Calculated properties

Within PBEsol, a neutral As-on-In antisite (next to 2 As and 2 P) in In4PAs3 (space group Amm2) (32-atom cell, from the pure elements) is found to have an energy of formation of 1.73 eV.

Within r2SCAN+D4, neutral Al on the In site (site 2 of 2) in trigonal In<sub>2</sub>Ga<sub>3</sub>AlN<sub>6</sub> (space group P3m1, no. 156) (36-site supercell, all Δμ = 0 relative to the elemental phases) is found to have an energy of formation of -3.58 eV.

Within PBEsol, neutral Br on the S site (site 2 of 2) in a sheet of CoCrS<sub>2</sub>Br<sub>2</sub> (36-site supercell, all Δμ = 0 relative to the elemental phases) is found to have an energy of formation of 0.76 eV.

Within PBE+D3(BJ), a neutral missing H atom in a sheet of LiOH (24-site supercell, all Δμ = 0 relative to the elemental phases) is found to have an energy of formation of 2.92 eV.